First-principles data

* Si–N bond cleavage in water of the SiRN model cluster Si(SiH₃)₂(NH₂)–NHSiH₃ by H₃PO₄, 1 M etchant, 3 more waters treated explicitly, associative channel: B3LYP-D4/C-PCM (remark: this method missed its lab check; rough, as its top isn't a saddle; ωB97M-V's Si-N barriers are far below those from measured etch rates) increase in Gibbs energy at 25 °C across the pair of points setting the barrier in ωB97M-V 10.7 kJ mol⁻¹
* Sn(OH)₃–OSn(OH)₃ + H2O (aqueous Sn–O cleavage assisted by NH₃, SnO₂ cluster model), 3 more waters included explicitly, 1 mol dm⁻³ etchant, proceeds by hydrolysis: B3LYP-D4/C-PCM (remark: this method missed its lab check; the metal has fewer neighbors than in many solids, so may react far more easily than its film; the metal may hold too few waters; ωB97M-V's barriers on metals are below measured ones; forms with a further bridge, which can be much lower, were left out) increase in Gibbs energy at 25 °C across the pair of points setting the barrier in ωB97M-V 47.4 kJ mol⁻¹
* hydrolysis of the Si–O bond of Si(CH₃)F₂-OSiH₃ (a low-k organosilicate cluster model) in aqueous solution, neat H₂O, associative path, 3 added explicit H₂O: B3LYP-D4/C-PCM (remark: this method missed its lab check) increase in Gibbs energy at 25 °C across the pair of points setting the barrier in ωB97M-V 74.8 kJ mol⁻¹
* HCl attack on a Ge(OGeH₃)₂(OH)-OGeH₃ cluster representing GeO₂ with Ge–O bond rupture in aqueous medium, associative mechanism, 3 additional explicit waters, preformed etchant complex at 1 mol/L: B3LYP-D4/C-PCM (remark: this method missed its lab check) increase in Gibbs energy at 25 °C across the pair of points setting the barrier in ωB97M-V 23.9 kJ mol⁻¹
* Si–H bond breaking in the native-oxide-on-silicon model Si(OSiH₃)₂(SiH₃)–H by the OH⁻ anion and N(CH₃)₄⁺ cation in aqueous solution, associative mechanism, 3 additional explicit waters, preformed etchant complex at 1 mol/L: B3LYP-D4/C-PCM (remark: this method missed its lab check) increase in Gibbs energy at 25 °C across the pair of points setting the barrier in ωB97M-V 36.5 kJ mol⁻¹
* NH₂O⁻-mediated Ge–Si bond scission in the SiGe model cluster GeH₂(OH)-SiH₃ in water, 1 M etchant, 3 more waters treated explicitly, associative channel: B3LYP-D4/C-PCM (remark: this method missed its lab check; ωB97M-V's barriers for Ge and SiGe are far above those from measured etch rates) increase in Gibbs energy at 25 °C across the pair of points setting the barrier in ωB97M-V 89.7 kJ mol⁻¹
* HF attack on a SiH₂(GeH₃)-GeH₃ cluster representing SiGe with Si–Ge bond rupture in aqueous medium, no added explicit waters, c(etchant) = 1 mol dm⁻³, adduct-free direct pathway: B3LYP-D4/C-PCM (remark: this method missed its lab check; ωB97M-V's barriers for Ge and SiGe are far above those from measured etch rates) increase in Gibbs energy at 25 °C across the pair of points setting the barrier in ωB97M-V 180.4 kJ mol⁻¹
* H₃PO₄ attack on a Si(OSiH₃)F₂-OSiH₃ cluster representing SiO₂ with Si–O bond rupture in aqueous medium, 1 M etchant, 2 more waters treated explicitly, associative channel: B3LYP-D4/C-PCM (remark: this method missed its lab check) increase in Gibbs energy at 25 °C across the pair of points setting the barrier in ωB97M-V 56.1 kJ mol⁻¹
* Si-Si bond cleavage in Si(OH)₃-SiH(SiH₃)₂ (a cluster model of silicon) by HF₂⁻ in aqueous solution, 1 M etchant, 3 more waters treated explicitly, associative channel: B3LYP-D4/C-PCM (remark: this method missed its lab check) increase in Gibbs energy at 25 °C across the pair of points setting the barrier in ωB97M-V 53.4 kJ mol⁻¹
* hydrolysis of the In–As bond in the InAs cluster model In(OH)₂(H₂O)-AsH₂ by H2O in aqueous solution, hydrolytic cleavage in neat water with 6 additional explicit waters: B3LYP-D4/C-PCM (remark: this method missed its lab check; the metal has fewer neighbors than in many solids, so may react far more easily than its film; the metal may hold too few waters; ωB97M-V's barriers on metals are below measured ones) increase in Gibbs energy at 25 °C across the pair of points setting the barrier in ωB97M-V 90.2 kJ mol⁻¹
* aqueous reaction Zr(OH)₃-NH₂ + F⁻ (Zr–N cleavage, cluster model of an oxidized Zr nitride surface), 3 added explicit waters, c(etchant) = 1 mol/L, via initial addition of the new group to the metal: B3LYP-D4/C-PCM (remark: this method missed its lab check; the metal has fewer neighbors than in many solids, so may react far more easily than its film; the metal may hold too few waters; ωB97M-V's barriers on metals are below measured ones) increase in Gibbs energy at 25 °C across the pair of points setting the barrier in ωB97M-V 43.2 kJ mol⁻¹
* SiF₃-OSiH₃ + H2O Si-O bond-cleavage step in water with CH3COOH help, on a cluster model of SiO₂, 1 M etchant, 3 more waters treated explicitly, associative channel: B3LYP-D4/C-PCM (remark: this method missed its lab check) increase in Gibbs energy at 25 °C across the pair of points setting the barrier in ωB97M-V 34.7 kJ mol⁻¹
* the aqueous cleavage of the W-O bond of WO2(OH)-OWO2OH (a cluster model of WO3) by F⁻, 2 further explicit waters, etchant at 1 mol/L, a path on which the metal first binds the new group: B3LYP-D4/C-PCM (remark: this method missed its lab check; the metal has fewer neighbors than in many solids, so may react far more easily than its film; the metal may hold too few waters; ωB97M-V's barriers on metals are below measured ones; forms with a further bridge, which can be much lower, were left out) increase in Gibbs energy at 25 °C across the pair of points setting the barrier in ωB97M-V 39.8 kJ mol⁻¹
* aqueous-phase H2O + SiH₃-SiH₃ step cleaving the Si-Si bond (cluster representation of silicon), neat H₂O, associative path, 6 added explicit H₂O: B3LYP-D4/C-PCM (remark: this method missed its lab check) increase in Gibbs energy at 25 °C across the pair of points setting the barrier in ωB97M-V 131.8 kJ mol⁻¹
* F⁻(aq) cleavage of Si-O in Si(CH₂OH)(OH)₂-OSiH₃, a model cluster for a low-k film or a monolayer of silane, 1 M etchant, 3 more waters treated explicitly, associative channel: B3LYP-D4/C-PCM (remark: this method missed its lab check) increase in Gibbs energy at 25 °C across the pair of points setting the barrier in ωB97M-V 67.7 kJ mol⁻¹
* the aqueous cleavage of the Si-N bond of Si(NHSiH3)2(NH2)-NHSiH3 (a cluster model of silicon nitride) by two HF, 3 further explicit waters, etchant at 1 mol/L, its parts already together, associative path: B3LYP-D4/C-PCM (remark: this method missed its lab check; ωB97M-V's Si-N barriers are far below those from measured etch rates) increase in Gibbs energy at 25 °C across the pair of points setting the barrier in ωB97M-V 32.7 kJ mol⁻¹
* the aqueous cleavage of the Si-O bond of Si(OSiH3)3-OSiH3 (a cluster model of SiO2) by HO2⁻ (keeping its O-O bond), 3 further explicit waters, etchant at 1 mol/L, associative path: B3LYP-D4/C-PCM (remark: this method missed its lab check) increase in Gibbs energy at 25 °C across the pair of points setting the barrier in ωB97M-V 65.4 kJ mol⁻¹
* aqueous Ge–Si oxidation reaction between Br₂ and the GeH₂(SiH₃)–SiH₃ molecular cluster model of SiGe, etchant conc. 1 M, single-step oxidation, 3 added explicit H₂O: B3LYP-D4/C-PCM (remark: this method missed its lab check; ωB97M-V's barriers for Ge and SiGe are far above those from measured etch rates) increase in Gibbs energy at 25 °C across the pair of points setting the barrier in ωB97M-V 83.4 kJ mol⁻¹
* the aqueous cleavage of the Si-O bond of SiH2(GeH3)-OH (a cluster model of SiGe) by water (helped by H3PO4), 3 further explicit waters, etchant at 1 mol/L, associative path: B3LYP-D4/C-PCM (remark: this method missed its lab check) increase in Gibbs energy at 25 °C across the pair of points setting the barrier in ωB97M-V 62.6 kJ mol⁻¹
* aqueous reaction of HF with Si(NH₂)₂(OH)–NHSiH₃ (a molecular model of silicon nitride) to cleave the Si–N linkage, 1 M etchant, 6 more waters treated explicitly, associative channel: B3LYP-D4/C-PCM (remark: this method missed its lab check; probably overstates the barrier, as another protonated group would leave first; ωB97M-V's Si-N barriers are far below those from measured etch rates) increase in Gibbs energy at 25 °C across the pair of points setting the barrier in ωB97M-V 28.5 kJ mol⁻¹
* breaking of the Si-B bond in SiF₃-BH₃⁻ by OH⁻ in aqueous solution, with the anion as a cluster model of boron-doped silicon, 1 M etchant, 3 more waters treated explicitly, associative channel: B3LYP-D4/C-PCM (remark: this method missed its lab check; continuum solvation is poor at so high a charge) increase in Gibbs energy at 25 °C across the pair of points setting the barrier in ωB97M-V 125.4 kJ mol⁻¹
* breaking of the Si–N bond by two molecules of aqueous HF in a Si(NH₂)F₂-N(SiH₃)₂ cluster representing silicon nitride, associative mechanism, 3 additional explicit waters, preformed etchant complex at 1 mol/L: B3LYP-D4/C-PCM (remark: this method missed its lab check; rough, as its top isn't a saddle; ωB97M-V's Si-N barriers are far below those from measured etch rates) increase in Gibbs energy at 25 °C across the pair of points setting the barrier in ωB97M-V 35.4 kJ mol⁻¹
* aqueous cleavage of the Ga-O bond of Ga(OH)2(H2O)-OSn(OH)3 (a cluster model of an oxide of In, Ga, Zn or Sn, such as IGZO or ITO) by acid hydrolysis with H3O⁺, 3 more waters included explicitly, 1 mol dm⁻³ etchant, proceeds by hydrolysis: B3LYP-D4/C-PCM (remark: this method missed its lab check; a structure keeps a stray imaginary mode; the metal has fewer neighbors than in many solids, so may react far more easily than its film; the metal may hold too few waters; ωB97M-V's barriers on metals are below measured ones; forms with a further bridge, which can be much lower, were left out) increase in Gibbs energy at 25 °C across the pair of points setting the barrier in ωB97M-V 51.9 kJ mol⁻¹
* aqueous-phase Ge–Si bond scission by HF + H₃O⁺ in the SiGe model cluster GeH₂(SiH₃)-SiH₃, 3 more H2O in the explicit shell, preassociated etchant at 1 mol/L, dissociative (bond breaks first): B3LYP-D4/C-PCM (remark: this method missed its lab check; ωB97M-V's barriers for Ge and SiGe are far above those from measured etch rates) increase in Gibbs energy at 25 °C across the pair of points setting the barrier in ωB97M-V 185.3 kJ mol⁻¹
* aqueous reaction of H₃PO₄ with Si(NH₂)₂(OH)–NHSiH₃ (a molecular model of silicon nitride) to cleave the Si–N linkage, no further explicit solvent waters, etchant at 1 M, associative pathway: B3LYP-D4/C-PCM (remark: this method missed its lab check; probably overstates the barrier, as another protonated group would leave first; ωB97M-V's Si-N barriers are far below those from measured etch rates) increase in Gibbs energy at 25 °C across the pair of points setting the barrier in ωB97M-V 38.6 kJ mol⁻¹
* Si-O bond breaking by F⁻ in the water-solvated Si(CH₃)F₂-OSiH₃ cluster model of a low-dielectric-constant organosilicate, 1 M etchant, 3 more waters treated explicitly, associative channel: B3LYP-D4/C-PCM (remark: this method missed its lab check; rough, as its top isn't a saddle) increase in Gibbs energy at 25 °C across the pair of points setting the barrier in ωB97M-V 90.5 kJ mol⁻¹
* HF₂⁻-mediated W–O bond scission in the WO₃ model cluster WO₂(OH)-OWO₂OH in water, 3 added explicit waters, c(etchant) = 1 mol/L, via initial addition of the new group to the metal: B3LYP-D4/C-PCM (remark: this method missed its lab check; the metal has fewer neighbors than in many solids, so may react far more easily than its film; the metal may hold too few waters; ωB97M-V's barriers on metals are below measured ones; forms with a further bridge, which can be much lower, were left out) increase in Gibbs energy at 25 °C across the pair of points setting the barrier in ωB97M-V 53.0 kJ mol⁻¹
* aqueous oxidation of the Si-P bond of SiH2(OH)-PH2 (a cluster model of phosphorus-doped silicon) by ClO⁻, 3 extra explicit H2O, [etchant] = 1 M, multistep oxidation pathway: B3LYP-D4/C-PCM (remark: this method missed its lab check; only the oxidant's O transfer was searched, and its Cl transfer may be much faster) increase in Gibbs energy at 25 °C across the pair of points setting the barrier in ωB97M-V 41.2 kJ mol⁻¹
* aqueous-phase Y–O bond scission by HF + H₃O⁺ in the Y₂O₃ model cluster Y(OH)₂(H₂O)-OY(OH)₂(H₂O), microsolvated by 3 additional H2O, c(preassociated etchant) = 1 mol/L, entering ligand first adds to the metal center: B3LYP-D4/C-PCM (remark: this method missed its lab check; the metal has fewer neighbors than in many solids, so may react far more easily than its film; the metal may hold too few waters; ωB97M-V's barriers on metals are below measured ones; forms with a further bridge, which can be much lower, were left out) increase in Gibbs energy at 25 °C across the pair of points setting the barrier in ωB97M-V 46.9 kJ mol⁻¹
* reaction in water in which peracetic acid oxidizes the Si–Si bond of Si(OH)₃–SiF₃ (a molecular model of silicon), 3 extra explicit H2O, [etchant] = 1 M, multistep oxidation pathway: B3LYP-D4/C-PCM (remark: this method missed its lab check) increase in Gibbs energy at 25 °C across the pair of points setting the barrier in ωB97M-V 6.7 kJ mol⁻¹
* OH⁻-mediated Si–O bond scission in the SiO₂ model cluster Si(OH)F₂-OSiH₃ in water, 1 M etchant, 4 more waters treated explicitly, associative channel: B3LYP-D4/C-PCM (remark: this method missed its lab check) increase in Gibbs energy at 25 °C across the pair of points setting the barrier in ωB97M-V 53.1 kJ mol⁻¹
* attack of OH⁻ on Si(CH₂Cl)(CH₃)₂-OSiH₃ (a cluster representing a silylated oxide or low-κ dielectric film) that breaks the Si–O bond in water, 1 M etchant, 3 more waters treated explicitly, associative channel: B3LYP-D4/C-PCM (remark: this method missed its lab check) increase in Gibbs energy at 25 °C across the pair of points setting the barrier in ωB97M-V 75.6 kJ mol⁻¹